r2SCAN meta-GGA predicts that Cl on O's site in amorphous In-Ga oxide (In:Ga = 1:1) (charge +1, as a chloride ion, with Cl bonded to Ga at 2.32 Å, Ga at 2.67 Å, Ga at 2.67 Å, In at 2.97 Å) (remark: a learned potential made the glass) has a highest harmonic vibrational frequency of the defect atoms (host fixed) of 270 cm⁻¹ and a net Bader charge of that chlorine atom of -0.67 e.
harmonic transition-state theory on rev-vdW-DF2 gives the reaction Si3H8* + Cl* → SiH3SiH2SiH2* + HCl* on Si-terminated tetragonal MoSi2(112) (remark: this method missed its lab check on barriers) a log10 k_fwd (s⁻¹ per site, unit coverages) at 200 °C of -1.8, a log10 k_fwd (s⁻¹ per site, unit coverages) at 300 °C of 0.7, a log10 k_fwd (s⁻¹ per site, unit coverages) at 400 °C of 2.4 and a 300 °C reverse rate constant per site at unit coverages, log10(k/s⁻¹) of 5.4.
rev-vdW-DF2 predicts that the Langmuir–Hinshelwood step cyclo[C(CH₂)CHCHCHCHCH](a) + O(a) → cyclo[C(CH)CHCHCHCHCH](a) + OH(a) over Mo(110) (remark: not checked against measurements) has a reaction energy with each species adsorbed separately of 0.99 eV.
rev-vdW-DF2//r2SCAN+rVV10 gives the reaction O-H* + CoCp2 → O-Co(C5H5)* + CpH (CoCp2 = bis(cyclopentadienyl)cobalt) on TiN(111) surface with a full O monolayer at bulk-continuation N sites, one in three O present as O-H (cell footprint 0.93 nm²) (remark: not checked against measurements) an overall energy change of reaction from isolated reactants to isolated products of 0.26 eV and an overall reaction energy, separated reactants to separated products (annealed surface) of 0.57 eV.
rev-vdW-DF2 gives NO adsorbed on Si-terminated NiSi2(111) (remark: the surface itself rearranges) a ΔZPE_ads of 0.06 eV, a net QTAIM charge on the adsorbate of -2.13 e, an adsorption-induced work function change at a coverage of one adsorbate per 1.15 nm² of 0.36 eV and a highest harmonic vibrational frequency of the adsorbate of 718 cm⁻¹.
RPBE//rev-vdW-DF2 predicts that Ru(tmm)(CO)3 adsorbed on Ru/Si-terminated CsCl-type RuSi(110) (tmm: trimethylenemethane) (remark: the same calculation in rev-vdW-DF2 missed its lab check) has a chemisorption or physisorption energy (negative if bound) of 0.45 eV and a ΔE_form (ref. Ru(s), CH₄(g), H₂O(g), H₂(g)) of 11.25 eV.
r2SCAN meta-GGA predicts that interstitial N at the metastable form of the coincidence interface of Si-terminated NiSi2(111) with N-terminated TiN(111) (lowest-energy interstitial position, area per solute 0.88 nm², commensurate at 7:12 surface cells, twist angle of 10.9°, in-plane strains of -2.8% and -2.8% in TiN) (remark: not checked against measurements; an idealized interface, with no sites tried inside the TiN; the clean interface may be only metastable) has a segregation energy from the NiSi₂ lattice interior, interstitial reference site (negative = stable segregation) of -1.77 eV.
ωB97M-V/SMD//B3LYP-D4 gives HCl-mediated Si–N bond cleavage in the Si(NH₂)₃-NHSiH₃ cluster model of SiN_x in water (3 additional explicit water molecules, 1 M preassociated etchant, associative pathway) (remark: this method missed its lab check) an electronic energy of the reactant complex relative to the isolated reactants of -92.5 kJ mol⁻¹, an Eel(TS1, Si-Cl formation) − Eel(separated reactants) of -33.9 kJ mol⁻¹, an electronic energy of INT (adduct) relative to infinitely separated reactants of -42.4 kJ mol⁻¹, a ΔE_elec of the Si–N bond-breaking transition state TS2 vs. separated reactants of -22.5 kJ mol⁻¹ and an electronic energy of the exit-channel complex relative to the separated-reactant asymptote of -103.9 kJ mol⁻¹.
HSE06 hybrid DFT predicts that amorphous indium gallium oxide (In:Ga = 1:5 in atomic ratio) with interstitial hydrogen (180-atom supercell, sample 4, EF at the CBM, referenced to ½H₂) (remark: a learned potential made the glass; the activation energy is too high, to judge by measurements) has a formation energy of the most stable site plus percolation barrier for migration, charge +1 of 0.91 eV.
DFT-LDA predicts that La-substituted wurtzite AlN (33.3% cation-site substitution) (film orientation (0001), +3% biaxial strain, single quasi-random Al₃₂La₁₆N₄₈ supercell, mono-domain) (remark: the same calculation in r2SCAN+rVV10 missed its lab check) has a substrate-clamped piezoelectric constant d33,f in the out-of-plane direction of 7.54 pm/V.
ωB97M-V//ωB97X-D3(BJ) predicts that the gas-phase negative-ion formation process RhBr + e⁻ → Br⁻ + Rh (remark: not checked against measurements; a ground state's spin is unsure; an atom's spin-orbit lowering may be too small) has a thermodynamic threshold (T = 0 K) of -0.03 eV.
B2GP-PLYP-D3(BJ)//ωB97X-D3(BJ) predicts that the gas-phase dissociative ionization e⁻ + iPrOH → iPr⁺ + OH + 2 e⁻ (parent molecule: isopropanol) (remark: this method's mean absolute error is over its lab check's limit) has a thermodynamic threshold (T = 0 K) of 11.25 eV.
binary-encounter-Bethe (BEB) theory on Hartree-Fock orbitals with an ωB97M-V threshold predicts that gaseous GaMe2Cl (name: chlorodimethylgallium) (remark: not checked against measurements) has a σ_ion (total, electron impact, 12 eV) of 0.247 Å², a σ_ion (total, electron impact, 15 eV) of 1.43 Å², a σ_ion (total, electron impact, 20 eV) of 4.32 Å², a σ_ion (total, electron impact, 30 eV) of 8.14 Å², a σ_ion (total, electron impact, 50 eV) of 11.3 Å² and a σ_ion (total, electron impact, 70 eV) of 11.9 Å².
rev-vdW-DF2 gives AlI₂ on Al/Rh-terminated RhAl(110) (remark: this method missed its lab check; a pose with a barely broken bond is lower; some starts fell apart, so it may be short-lived) a formation energy (reference species: Al(s), HI(g), H₂(g)) of -4.06 eV.
DFT-LDA gives La-substituted wurtzite Al₀.₆₇Sc₀.₃₃N (16.7% cation-site substitution) ((0001) thin film, +1% epitaxial strain, one Al₂₄Sc₁₆La₈N₄₈ SQS supercell, lowest unconstrained path found for ferroelectric switching of 48 f.u.) (remark: not checked against measurements) a ferroelectric switching barrier of 29.9 meV per formula unit.
HSE06 on r2SCAN+rVV10 geometries predicts that a polar o-phase (Pca21) Hf₀.₅Zr₀.₅O₂ (101) film with 8 layers of metal ions and vacuum on both sides ([001] polar axis, Hf and Zr on alternating atomic planes, pristine surfaces) (remark: not checked against measurements; includes the effect of the field from its faces' net charge) has a slab energy in excess of the bulk crystal divided by the total area of both surfaces of 1.796 J/m2 and an energy difference E − Em (m: bulk monoclinic P21/c phase) of 582.1 meV per cation.
r2SCAN+rVV10 on rev-vdW-DF2 geometries predicts that an ordered monolayer of the phosphonic acid C12H27O3P (R-PO(OH)2 → RPO3H* + ½ H2, R = dodecyl) on bare Cu(100) substrate (coverage 5.26 molecules nm⁻², 2 per surface cell) (remark: this kind of calculation missed its lab check; such changes were mostly too negative; a proton has passed between the heads, so the equation gives their average form) has a work function change upon coating of -0.86 eV.
r2SCAN+rVV10 gives the reaction In (adatom) + Al (top layer) → In (top layer) + Al (adatom) (an adatom's exchange into the top layer) on clean AlN (112̄0) facet (cell cross-section 1.07 nm² parallel to the surface) (remark: not checked against measurements) an Ea from an intermediate of 3.39 eV and an Ea,rev (from an intermediate) of 0.35 eV.
ωB97M-V//r2SCAN+rVV10 predicts that the reaction Be (adatom) + Ga (top layer) → Be (top layer) + Ga (adatom) (an adatom's exchange into the top layer) on clean GaN(10-10) (1.32 nm² cell) (remark: not checked against measurements) has a ΔE_rxn of -2.09 eV.
r2SCAN meta-GGA gives Te on O's site in monoclinic HfO2 (P21/c) (on the O site with 4 Hf neighbours at a mean 2.20 Å, net spin 0 μB at charge +6 and 1 μB at charge +5) (remark: it has rearranged away from the named sites; one charge is never the lowest (negative U); an unsure charge correction; such energies were too low in their lab check) a vertical emission energy for radiative electron capture at charge state +6 of 1.70 eV.
scalar-relativistic Hartree-Fock gives a two-atom system of uncharged Rb and Te in free space (pair energy minus the sum of the isolated-atom energies, lowest state found) (remark: not checked against measurements) an E_int at R = 2.2 Å of 3.945 eV, an E_int at R = 2.4 Å of 1.459 eV and an E_int at R = 2.6 Å of 0.075 eV.
HSE06 hybrid DFT gives (Y, Nb) co-doped monoclinic ZrO₂ (P21/c) with 6.25% Y and 6.25% Nb on the cation sites (no applied stress, one SQS realization with cell contents Zr₂₈Y₂Nb₂O₆₄) (remark: not checked against measurements) a smallest pseudocubic lattice constant of 5.155 Å, an intermediate-length cell edge in the pseudocubic setting of 5.201 Å and a largest pseudocubic lattice parameter of 5.332 Å.
HSE06 hybrid DFT predicts that amorphous gallium zinc oxide (Ga:Zn = 1:2 in atomic ratio) with interstitial oxygen (site hosting a peroxide (O₂²⁻) unit at defect charge 0, one O lying 1.92 and 2.08 Å from two Zn, the other 1.88 Å from Ga and 2.03 Å from Zn, electron chemical potential at the CBM, ½O₂ reference state) (remark: a learned potential made the glass; not checked against measurements, and a related check on crystals missed; a single hole may be bound too weakly; one site in one model) has a defect formation energy, q = -1 of -0.27 eV.
ωB97M-V//ωB97X-D3(BJ) gives gaseous CrOBr⁺ (cation of: bromooxochromium) (remark: a ground state's spin is unsure) a 2S+1 (ground state) of 3.
r2SCAN+rVV10 predicts that isolated Sb atom on substrate-free 1H-MoSe₂ single layer with two side-by-side through-thickness Se divacancies (transition state for permeation through the layer) has an out-of-plane distance from the center plane of the sheet of 0.34 Å, an atoms-in-molecules (AIM) charge on Sb of -0.28 e, a m_Hirshfeld(Sb) of 0.05 μ_B, a N↑ − N↓ of 1 μ_B, a d_min(Sb–Mo) of 2.54 Å and a sheet distortion energy (E_dist) of 2.93 eV.
HSE06 on r2SCAN geometries gives amorphous Al₂O₃ with one added Co atom (q = -1, midgap Fermi level, mean over the most stable site in each supercell) (remark: not checked against measurements; a learned potential made the glass; the glass settled further in some cells) a solution energy with a gas-phase Co atom as reference of 0.84 eV.
HSE06 hybrid DFT predicts that interstitial Ge in diamond-cubic Ge (Fd-3m) (net spin 0 μB at charge +2 and 1 μB at charge +1) (remark: one charge is never the lowest (negative U); from an extrapolated curve; such values missed their lab check) has a reorganisation energy λ for q = +1, starting at the q = +2 equilibrium geometry of 0.44 eV.
transition-state theory on r2SCAN+rVV10 gives the reaction Ru(tmm)(CO)3 → C7H5O3Ru* + H* (by C-H scission; Ru(tmm)(CO)3 = tricarbonyl(trimethylenemethane)ruthenium) at a full inhibitor layer of acetic acid (bound by AcOH → C2H3O2* + ½ H2; 7.6 per nm²), less one molecule per cell, on clean ruthenium (0001) surface (A = 1.57 nm², P = 10 Pa) (remark: not checked against measurements; assumes that the H is carried off; with estimated vibrations) a lg(r_net / s⁻¹) per site, competing pathways excluded, T = 150 °C of -18.6, a lg(r_net / s⁻¹) per site, competing pathways excluded, T = 250 °C of -15.3 and a lg(r_net / s⁻¹) per site, competing pathways excluded, T = 350 °C of -13.0.
HSE06 on r2SCAN+rVV10 geometries gives an unsupported 8-cation-layer ZrO₂ (100) slab cleaved from the tetragonal P42/nmc phase (indexed with a = 3.6 Å, b = 3.6 Å, c = 5.2 Å, clean slab biaxially strained by +3%) (remark: not checked against measurements) a relative energy of the identically strained bulk counterpart (unstrained monoclinic P21/c bulk taken as zero) of 146.7 meV per cation.
r2SCAN-D4//ωB97X-D3(BJ) gives gaseous OBr2 (name: oxygen dibromide) an adiabatic IP of 9.79 eV.
r2SCAN meta-GGA predicts that an In atom (neighbours O at 2.15, 2.16, 2.18, 2.22 and 2.61 Å; H at 1.90 Å; nearest metal In at 3.06 Å; 1.9 Å from the defect) at an O vacancy holding one H (charge +1; as H on metal; the missing O was bonded to 3 In; nearest metals In at 2.1 Å, In at 2.3 Å, In at 2.4 Å, In at 2.9 Å and Zn at 3.2 Å) in amorphous In-Ga-Zn oxide (In:Ga:Zn = 10:1:1) (remark: not checked against measurements; a learned potential made the glass; without the cell's charged background, about 0.2 eV higher per unit of positive charge; with the core hole its sign may differ) has an In 1s binding energy shift in the initial-state approximation, relative to the In mean in the pristine film of 0.78 eV and an initial-state chemical shift of the In 1s XPS binding energy from the same atom's defect-free value of 0.40 eV.
DFT (PBEsol) predicts that the band of the Si-H stretch of SiH bonded to three Si (the higher in wavenumber of 2 such; one mode per cell) at the reacting site after the step Si-H* + SiMe3(NMe2) → Si-SiMe3* + HNMe2 on Si(110), with one H on each top Si atom (1.3 nm² cell) (remark: the product may have lower forms) has an ω_harm of 2136 cm⁻¹.